intermetallic HfIn7Bi8 (No. 5), far configuration by HSE12 (remark: doubtful: it includes the strain energy of another functional's geometry) -> interaction energy of the pair (negative for attraction) 0.553 eV
Hf2Pd2Te7Cl (No. 8), far configuration by MS-PBEl (remark: doubtful: it includes the strain energy of another functional's geometry) -> interaction energy of the pair (negative for attraction) -0.788 eV